DFT (r2SCAN) predicts that the (001) surface of LiTi3O4 (space group Amm2) (slab: large) has an OH adsorption energy (r2SCAN) of -1.77 eV.